Simulation summary

With HSE06 on r2SCAN geometries, we obtain for a Ga atom (bonded to 4 O at 1.79 to 1.91 Å) (the higher in coupling of 2 such) in amorphous Ga-Zn oxide (Ga:Zn = 2:1) (defect-free, quenched sample 7) (remark: such values missed their lab check; a learned potential made the glass) a gallium-71 quadrupolar coupling C_Q of 19.8 MHz. Calculations on a Ga atom (with a share of the trapped electrons; neighbours O at 1.93, 1.97 and 2.00 Å; nearest metal Ga at 3.08 Å; 2.16 Å from the defect) at interstitial H (charge -1; as a hydroxyl; nearest metals Ga at 2.2 Å, Ga at 2.3 Å, In at 2.7 Å, Ga at 3.3 Å and Ga at 3.6 Å) in amorphous In-Ga oxide (In:Ga = 1:5) with LAK on r2SCAN geometries (remark: such values missed their lab check; a learned potential made the glass; the structure isn't a minimum in HSE06; it may ionize in a larger cell; metals trap two of the electrons, and in HSE06 such forms are almost never as stable as charge +1) yield a gallium-71 quadrupolar coupling C_Q of -24.3 MHz and a quadrupole asymmetry parameter η of 0.48. With LAK on r2SCAN geometries, we obtain for a Ga atom (bonded to 4 O; to 5 O without the defect; 2.39 Å from the defect) at an O vacancy (charge 0; the missing O was bonded to 3 Ga; nearest metals Ga at 1.5 Å, Ga at 1.7 Å, Ga at 2.4 Å, Ga at 3.1 Å and Ga at 3.4 Å) in amorphous Ga-Zn oxide (Ga:Zn = 5:1) (remark: such values missed their lab check; a learned potential made the glass) a gallium-71 quadrupolar coupling C_Q of -25.8 MHz. With HSE06 on r2SCAN geometries, we obtain for a Ga atom (bonded to 4 O; 3.65 Å from the defect) at an O vacancy holding two H (charge 0; as two H on metals; the missing O was bonded to 3 Ga; nearest metals Ga at 2.1 Å, Ga at 2.3 Å, Ga at 2.9 Å, Zn at 3.0 Å and Ga at 3.2 Å) in a-InGaZnO (In:Ga:Zn = 1:4:1) (remark: such values missed their lab check; a learned potential made the glass; includes a lasting rearrangement of the glass) a gallium-71 quadrupolar coupling C_Q of -19.7 MHz. With HSE06 on r2SCAN geometries, we obtain for a Ga atom (bonded to 4 O; 3.09 Å from the defect) at an O vacancy holding one H (charge +1; as H on metal; the missing O was bonded to 2 Ga and 1 Zn; nearest metals Zn at 1.9 Å, Ga at 2.0 Å, Ga at 3.1 Å, Zn at 3.3 Å and Zn at 3.5 Å) in a-GaZnO (Ga:Zn = 1:1) (remark: such values missed their lab check; a learned potential made the glass) a gallium-71 quadrupolar coupling C_Q of 17.2 MHz. With LAK on r2SCAN geometries, we obtain for a Ga atom (bonded to 4 O; 2.78 Å from the defect) at interstitial H (charge -1; as a hydroxyl; nearest metals Ga at 2.6 Å, Ga at 2.6 Å, Ga at 2.8 Å, Ga at 3.4 Å and Zn at 3.4 Å) in amorphous In-Ga-Zn oxide (In:Ga:Zn = 2:3:1) (remark: such values missed their lab check; a learned potential made the glass; it may ionize in a larger cell; metals trap two of the electrons, and in HSE06 such forms are almost never as stable as charge +1) a gallium-71 quadrupolar coupling C_Q of 15.7 MHz. With HSE06 on r2SCAN geometries, we obtain for a Ga atom (with a share of the trapped electrons; neighbours O at 1.87, 1.89 and 1.91 Å; nearest metal Ga at 2.53 Å; 2.46 Å from the defect) at interstitial H (charge -1; as a hydroxyl; nearest metals Ga at 2.5 Å, Ga at 2.6 Å, In at 2.6 Å, Ga at 2.8 Å and In at 2.8 Å) in amorphous In-Ga oxide (In:Ga = 1:2) (remark: such values missed their lab check; a learned potential made the glass; metals trap two of the electrons, and in HSE06 such forms are almost never as stable as charge +1; includes a lasting rearrangement of the glass) a gallium-71 quadrupolar coupling C_Q of -18.5 MHz and a quadrupole asymmetry parameter η of 0.43. Calculations on a Ga atom (bonded to 4 O at 1.82 to 1.87 Å) (the higher in coupling of 2 such) in amorphous In-Ga-Zn oxide (In:Ga:Zn = 3:2:1) (defect-free, quenched sample 4) with r2SCAN (remark: such values missed their lab check; a learned potential made the glass) yield a gallium-71 quadrupolar coupling C_Q of 16.8 MHz and a quadrupole asymmetry parameter η of 0.42. Calculations on a Ga atom (neighbours O at 1.82, 1.83 and 1.94 Å; H at 1.55 Å; nearest metal Ga at 2.84 Å; 1.55 Å from the defect) at an O vacancy holding two H (charge 0; as two H on metals; the missing O was bonded to 3 Ga; nearest metals Ga at 1.7 Å, Ga at 2.1 Å, Ga at 2.9 Å, Ga at 3.2 Å and Ga at 3.5 Å) in a-Ga2O3 with HSE06 on r2SCAN geometries (remark: such values missed their lab check; a learned potential made the glass; the sign means little, as η is near 1) yield a gallium-71 quadrupolar coupling C_Q of 25.2 MHz and a quadrupole asymmetry parameter η of 0.98. Calculations on a Ga atom (bonded to 4 O and 1 H; to 4 O without the defect; 1.79 Å from the defect) at interstitial H (charge -1; as H on metal; nearest metals Zn at 1.7 Å, Ga at 1.8 Å, Ga at 2.7 Å, Zn at 2.8 Å and Zn at 3.0 Å) in a-GaZnO (Ga:Zn = 1:2) with HSE06 on r2SCAN geometries (remark: such values missed their lab check; a learned potential made the glass; usually not the lowest form at this charge; includes a lasting rearrangement of the glass; the sign means little, as η is near 1) yield a gallium-71 quadrupolar coupling C_Q of 4.2 MHz.